Computed values

Q: What does DFT-r2SCAN give for Cu2Ge2Mg2Sr in R-3m (remark: metallic, and in good metals electrons carry most of the heat)?
A: The electronic thermal conductivity from the Wiedemann–Franz law at room temperature is 39 W/m·K, the ratio of bulk modulus to shear modulus is 1.38, the v_l is 4.99 km/s, the v_t is 3.03 km/s, the Debye velocity is 3.35 km/s, the Θ_D is 370 K and the minimum phonon thermal conductivity is 0.85 W/m·K.